When Mg2GeSiO6 (Cc) is calculated with GGA-PBEsol, the lattice constant a is 10.31 Å, the unit-cell edge length b is 8.856 Å, the unit-cell edge length c is 5.410 Å, the mass per unit volume is 3.573 g/cm^3, the average nearest-neighbour interatomic distance is 1.747 Å and the β (conventional cell) is 112.6 °.
When 21R-silicon carbide (R3m, No. 160) ([0001] axis strained by +4.5%, remaining dimensions unchanged) is calculated with GGA-PBEsol, the calculated VBM–CBM gap is 1.57 eV. In the lab, unstrained SiC (21R, R3m) shows a band gap of 2.86 eV (4.2 K, indirect, exciton gap (exciton binding energy not added)).
When PtNiCu6 (P4/mmm) (+4.5% biaxial strain in the (001) plane, other dimensions held) is calculated with PW91+SOC, the mean density of states in a window of roughly ±0.2 eV centred on E_F is 0.547 states/eV per atom.
When cubic TiNi2Au intermetallic (Fm-3m, No. 225) is calculated with MACE-MPA-0 (machine-learned potential) (remark: without LO-TO splitting), the top zone-centre optical mode is 191 cm-1.
We ran rev-vdW-DF2 on tetragonal ZnSnS2 (zinc tin sulfide) (P4mm, No. 99) (remark: doubtful) and found that its unit-cell edge length c is 3.860 Å.
We ran GGA-PBE on MoRe (R-3m) and found that its mean density of states in a window of roughly ±0.2 eV centred on E_F is 0.914 states/eV per atom, its mean Fermi speed is 6.287 10⁵ m/s and its E − E(Cmm2) is 86.88 meV/atom.
We ran r²SCAN on monoclinic Mg3Zn5O8 (magnesium zinc oxide) (Pm, No. 6) (Pm ordering, 42% unlike pairs) and found that its calculated min. direct gap is 2.150 eV.
When tetragonal HZO (I41/a, No. 88) is calculated with GGA-PBE, the E − E(Pban) is 0.060 meV/atom.